Computed values

1. trigonal RbTl2Cr3O12 in P-3: r2SCAN+rVV10 pressure dependence of the mean index of refraction d⟨n⟩/dP 36.21 10⁻³ per GPa, stress-optical constant C_max 13.51 per TPa, maximum M2 (longitudinal acoustic mode) 34.96 10⁻¹⁵ s³/kg, largest Brillouin scattering figure of merit n⁷p²/ρv 552 10⁻⁹ m² s/kg
2. tetragonal K3Mg2Cl7 in I4/mmm: r2SCAN+rVV10 pressure dependence of the mean index of refraction d⟨n⟩/dP 11.35 10⁻³ per GPa, stress-optical constant C_max 3.26 per TPa, maximum M2 (longitudinal acoustic mode) 2.66 10⁻¹⁵ s³/kg, largest Brillouin scattering figure of merit n⁷p²/ρv 102 10⁻⁹ m² s/kg
3. RbBr3 in P21: r2SCAN+rVV10 pressure dependence of the mean index of refraction d⟨n⟩/dP 71.90 10⁻³ per GPa, maximum M2 (longitudinal acoustic mode) 370.77 10⁻¹⁵ s³/kg, largest Brillouin scattering figure of merit n⁷p²/ρv 3578 10⁻⁹ m² s/kg
4. tetragonal zirconium oxide sulfide: r2SCAN+rVV10 pressure dependence of the mean index of refraction d⟨n⟩/dP -0.59 10⁻³ per GPa, stress-optical constant C_max 5.84 per TPa, maximum M2 (longitudinal acoustic mode) 1.30 10⁻¹⁵ s³/kg, largest Brillouin scattering figure of merit n⁷p²/ρv 144 10⁻⁹ m² s/kg
5. hexagonal triiodoborane in P6_3/m: r2SCAN+rVV10 pressure dependence of the mean index of refraction d⟨n⟩/dP 140.28 10⁻³ per GPa, stress-optical constant C_max 45.58 per TPa, maximum M2 (longitudinal acoustic mode) 277.2 10⁻¹⁵ s³/kg, largest Brillouin scattering figure of merit n⁷p²/ρv 1320.5 10⁻⁹ m² s/kg
6. rhombohedral PbPdF6 in R-3: r2SCAN+rVV10 pressure dependence of the mean index of refraction d⟨n⟩/dP 10.37 10⁻³ per GPa, maximum M2 (longitudinal acoustic mode) 30 10⁻¹⁵ s³/kg, largest Brillouin scattering figure of merit n⁷p²/ρv 283 10⁻⁹ m² s/kg
7. tetragonal barium imide in I4mm: r2SCAN+rVV10 pressure dependence of the mean index of refraction d⟨n⟩/dP 6.30 10⁻³ per GPa, stress-optical constant C_max 13.91 per TPa, maximum M2 (longitudinal acoustic mode) 11.52 10⁻¹⁵ s³/kg, largest Brillouin scattering figure of merit n⁷p²/ρv 154 10⁻⁹ m² s/kg
8. rhombohedral strontium nitride hydride in R-3m: r2SCAN+rVV10 pressure dependence of the mean index of refraction d⟨n⟩/dP 15.56 10⁻³ per GPa, stress-optical constant C_max 13 per TPa, maximum M2 (longitudinal acoustic mode) 22.76 10⁻¹⁵ s³/kg, largest Brillouin scattering figure of merit n⁷p²/ρv 718 10⁻⁹ m² s/kg